When an O atom (bonded to 1 In and 2 Ga; 3.87 Å from the defect) at interstitial H (charge -1; as a hydroxyl; nearest metals Ga at 2.4 Å, Ga at 2.6 Å, Zn at 2.9 Å, In at 2.9 Å and Zn at 3.0 Å) in InGaZnO4 in the amorphous state is calculated with LAK on r2SCAN geometries (remark: such values missed their lab check; a learned potential made the glass; it may ionize in a larger cell; metals trap two of the electrons, and in HSE06 such forms are almost never as stable as charge +1; includes a lasting rearrangement of the glass), the C_Q (e²qQ/h) of ¹⁷O is 4.93 MHz.